We ran r2SCAN on PdGa5 in No. 11 and found that its shortest Pd–Ga bond length is 2.53 angstrom and its closest Ga–Ga contact distance is 2.55 angstrom. When Ba5Os2O9Br2 in P63/mmc is calculated with r2SCAN, the shortest Os–O bond length is 1.90 angstrom, the shortest Ba–O bond length is 2.56 angstrom and the shortest Ba–Br bond length is 3.25 angstrom. We ran r2SCAN on CaCo2B2 in I4/mmm and found that its shortest Co–B bond length is 1.95 angstrom and its shortest Ca–B bond length is 3.01 angstrom. When Mn2AlB2 in No. 127 is calculated with r2SCAN, the closest B–B contact distance is 1.81 angstrom, the shortest Mn–B bond length is 2.15 angstrom and the shortest Al–B bond length is 2.25 angstrom. When Mg(SCN)2·4H2O in P21/c is calculated with r2SCAN+rVV10, the shortest H–O bond length is 0.97 angstrom, the shortest N–C bond length is 1.17 angstrom, the shortest C–S bond length is 1.63 angstrom and the shortest Mg–O bond length is 2.05 angstrom. When K2Pd3Tl in R-3m is calculated with r2SCAN, the shortest Pd–Tl bond length is 2.80 angstrom and the closest K–K contact distance is 3.24 angstrom. When Co3Mn3Sn2O16 in No. 8 is calculated with r2SCAN+U, the shortest Co–O bond length is 1.85 angstrom, the shortest Mn–O bond length is 1.89 angstrom and the shortest Sn–O bond length is 2.00 angstrom. When Au2Al2Sn in I4/mmm is calculated with r2SCAN, the shortest Au–Al bond length is 2.56 angstrom and the shortest Au–Sn bond length is 3.18 angstrom. When LiPrTiO4 in No. 129 is calculated with r2SCAN, the shortest Ti–O bond length is 1.78 angstrom, the shortest Li–O bond length is 2.00 angstrom and the shortest Pr–O bond length is 2.38 angstrom. We ran r2SCAN on BaAgSn2 in No. 63 and found that its shortest Ag–Sn bond length is 2.76 angstrom and its shortest Ba–Ag bond length is 3.67 angstrom. When SrCa2SnO in No. 123 is calculated with r2SCAN, the shortest Ca–O bond length is 2.44 angstrom, the shortest Sr–O bond length is 2.52 angstrom and the shortest Sr–Sn bond length is 3.45 angstrom. We ran r2SCAN on Ni14PtSn in No. 38 and found that its closest Ni–Ni contact distance is 2.43 angstrom, its shortest Ni–Pt bond length is 2.53 angstrom and its shortest Ni–Sn bond length is 2.53 angstrom.